pristine monoclinic HfO2(-111), O atom (bonded to C, and to Hf of the surface; O-C 1.27 Å, O-surface Hf 2.20 Å) of intact adsorbed dicobalt hexacarbonyl tert-butylacetylene, coverage 0.76 × 10¹⁴ cm⁻²; HSE06 ΔSCF on r²SCAN+rVV10 geometries (remark: its lab check passed, but had no case like this; at best metastable, as a reacted form is lower); core-level O 1s binding energy (from the vacuum level of the adsorbate-free surface, calibrated to one measured line) 536.45 eV; core-level O 1s binding-energy shift (relative to the substrate's own line) 0.97 eV